Formula; System; Functional; Calculated thin-slab energy gap before the reaction step, taking surface states into account [eV]; E_HOMO (slab, before reaction, vs. vacuum) [eV]; Vacuum-aligned LUMO level of the starting slab [eV]; Calculated electronic band gap of the thin slab model at the end of the step, including surface states, with any evolved gas removed [eV]; Highest occupied orbital energy ε_HOMO of the slab relative to E_vac (post-step, any volatile product removed) [eV]; Vacuum-aligned lowest unoccupied level of the product slab, free of gaseous products [eV]
Cl-terminated α-cristobalite SiO₂(101) (4.9 Cl nm⁻²); "etch step (*O)SiCl3 + Cl2(g) → *OCl + SiCl4(g) (Cl2 breaking the last Si-O back bond; once the site has reacted with 2 HCl), 1.63 nm² cell"; HSE06-D3(BJ)//r2SCAN+rVV10; 7.47; -8.94; -1.47; 5.54; -8.73; -3.20